When a Si atom (bonded to 1 F at 1.60 Å, 1 O at 1.65 Å and 2 Si at 2.30 to 2.32 Å; bonded to the added F; 0.7 Å into the Si from the Si/SiO2 interface at the channel's upper face) at a Si dangling bond (backed by two Si and one O) with added F (charge 0; 0.2 Å into the Si from the Si/SiO2 interface at the channel's upper face) in a stack of HfO2/SiO2 (IL)/Si(001) is calculated with hybrid DFT (HSE06) (remark: one small model of the interface), the q_Si (IAO, ground state) is 1.12 e.
We ran hybrid DFT (HSE06) on a Si atom (bonded to 4 Si at 2.35 to 2.36 Å; 8.8 Å into the Si from the interface) in a stack of SiO2 on Si(001) (remark: one small model of the interface) and found that its q_Si (IAO, ground state) is 0.00 e.